We ran rev-vdW-DF2 on SiH3 adsorbed on Si-terminated tetragonal MoSi2(112) precovered with 9.7 F per nm² (1.24 nm² cell) (remark: the surface itself rearranges; may include a further rebuilding of the surface) and found that its shortest bond from adsorbate Si to surface Si is 2.51 Å, its minimum adsorbate–surface Si–Mo distance is 2.62 Å, its minimum adsorbate–surface H–Si distance is 1.79 Å and its largest Si-H bond length inside the adsorbate is 1.62 Å. When SiH3SiHSiH3 adsorbed on Br-precovered (6.5 nm⁻²) Si-terminated NbSi2(10-12) (surface cell area 1.53 nm²) is calculated with rev-vdW-DF2 (remark: the surface itself rearranges; the layer rearranges into a higher form than its reference, and a lower one may exist; an adsorbed state may be short-lived), the shortest bond from adsorbate Si to surface Si is 2.38 Å, the largest Si-H bond length inside the adsorbate is 1.50 Å and the longest intra-adsorbate Si-Si bond length is 2.36 Å.